Computed values

| compound | system | theory | remark | ¹⁷O quadrupole coupling constant (C_Q) [MHz] |
|---|---|---|---|---|
| amorphous phase of In-Ga-Zn-O with 1:4:1 cation stoichiometry | O atom (bonded to 3 Ga; 3.44 Å from the defect) at an O vacancy (charge +2; the missing O was bonded to 1 In and 2 Ga; nearest metals Ga at 1.7 Å, Ga at 2.1 Å, In at 2.8 Å, Zn at 3.0 Å and Ga at 3.4 Å) | LAK on r2SCAN geometries | such values missed their lab check; a learned potential made the glass | 5.78 |